Compound	Space group	Case	Functional	Remark	Result
otherwise H-covered Si(001)-2×1	-	band of the antisymmetric deformation of SiH3 bonded to Si (4 modes per cell) at the reacting site after the step Si2H6(g) → SiH3* + SiH3* (at the two atoms of one dimer (bare Si and bare Si)), 2.4 nm² cell	GGA-PBEsol	the product may have lower forms	intensity-weighted harmonic frequency ΣI_iω_i/ΣI_i 886 1/cm
α-quartz O<sub>2</sub>Si	-	nitrogen–carbon complex (N<sub>O</sub>–C<sub>Si</sub>), charge 0, C1 symmetry, local vibrational mode: the 2nd highest of 4, mainly a stretch of O-C, in a phonon gap	HSE06 at r2SCAN's lattice	its lab check passed, but had no case like this	vibrational frequency in the harmonic approximation 1033 1/cm
sinoite (N<sub>2</sub>OSi<sub>2</sub>)	-	hydrogen–phosphorus complex (H<sub>i</sub>–P<sub>Si</sub>), charge 0, C1 symmetry, local vibrational mode: the highest of 4, mainly a stretch of P-H	HSE06 at r2SCAN's lattice	-	vibrational frequency in the harmonic approximation 2358 1/cm
β-Si<sub>3</sub>N<sub>4</sub>(0001) surface terminated with 6.0 NH<sub>2</sub> and 6.0 NH per nm²	-	band of the symmetric N-H stretch of hydrogen-bonded NH2 bonded to Hf and Si (one mode per cell) at the reacting site before the step N-HfCl3* + NH3 → N-HfCl2(NH2)* + HCl (earlier: HfCl4 binds at N-H and loses Cl as HCl), cell covering 1.5 square nanometres	rev-vdW-DF2	such values missed their lab check in r2SCAN+rVV10	vibrational frequency in the harmonic approximation 3267 1/cm
zincite (OZn)	-	nitrogen in an interstitial position, charge 0, Cs symmetry, local vibrational mode: the 2nd highest of 3, an asymmetric Zn-N-Zn stretch	RPBE at r2SCAN's lattice	its lab check passed, but had no case like this	vibrational frequency in the harmonic approximation 684 1/cm
Ge(100)-2×1 saturated with one OH and one H per dimer (OH groups aligned on one side of the row)	-	band of the torsion of CH3 bonded to C (mixed with the skeletal bend at N bonded to two C and Hf; 2 modes per cell) at the reacting site after the step O-H* + Hf(NEtMe)4 → O-Hf(NEtMe)3* + HNEtMe, cell covering 1.3 square nanometres	r2SCAN+rVV10	the product may have lower forms	intensity-weighted harmonic frequency ΣI_iω_i/ΣI_i 333 1/cm; harmonic vibrational frequency upon H-to-D isotopic substitution 277 1/cm
4H-CSi	P6<sub>3</sub>mc	oxygen–nitrogen complex (O<sub>i</sub>–N<sub>C</sub>), 4H polytype, charge -1, Cs symmetry, local vibrational mode: the highest of 2 found about its light atoms	PBEsol at r2SCAN's lattice	further local modes may be missing	vibrational frequency in the harmonic approximation 1004 1/cm
beta-Ga<sub>2</sub>O<sub>3</sub>	-	carbon–carbon complex (C<sub>O</sub>–C<sub>O</sub>), charge -1, at a 3-fold site of O, Ci but nearly C2h symmetry, local vibrational mode: the only one, mainly a stretch of C-C	r²SCAN	its lab check passed, but had no case like this	vibrational frequency in the harmonic approximation 1119 1/cm; harmonic wavenumber for ¹²C → ¹³C isotopic substitution at both C sites of the defect 1075 1/cm